MnFePt6 (space group P4/mmm), +1.6% biaxial strain in the (100) plane by DFT (PBE) => average DOS within approximately ±0.2 eV of the Fermi level 0.799 states/eV per atom, spin polarisation in the vicinity of the Fermi level 3.51 %, maximum atom-resolved spin moment 3.801 μB